crystal & system & method & remark & Mo 3d5/2 core-level binding energy relative to E$_{F}$ (calibrated against one experimental peak) [eV] & Mo 3d5/2 chemical shift referenced to the substrate's own Mo 3d5/2 line [eV] \\
\hline
adsorbate-free Mo(110) & surface Mo atom (bonded to 10 Mo, and to F and S of the adsorbate; level with the adsorbate-free surface's top heavy atom; one of 3 alike) beside reacted SF6 (split into S (on Mo) and 6 × F (on Mo)), at a coverage of 0.89/nm² & PBEsol ΔSCF on r2SCAN+rVV10 geometries & its lab check passed, but had no case like this; other products may be lower & 227.92 & 0.03 \\